DFT (r2SCAN) run on dibismuth triselenide (Bi2Se3) (space group R-3c, No. 167) finished: relative Bi(s) contribution to the VB-edge states = 11 %
DFT (r2SCAN) run on RbBi2F7 (space group Cmmm) finished: relative Bi(s) contribution to the VB-edge states = 30 %